Simulation summary

* fluorinated wurtzite ZnO(10-10) with 11.9 F/nm², ligand transfer F* + BFCl2 → Cl* + BF2Cl, which hands Cl to a top Zn atom (originally bonded to 4 F and 1 O), 1.34 nm² cell: r2SCAN+rVV10 (remark: the surface is metastable, as it has a lower form) Cl-Zn separation at the saddle point (bond formed in the reaction) 2.41 Å, B-F separation at the saddle point (bond formed in the reaction) 1.37 Å, r(B-Cl) at the TS, bond broken 2.11 Å, r(F-Zn) at the TS, bond broken 2.43 Å, lower-bound estimate of the imaginary harmonic frequency at the transition state 66 cm-1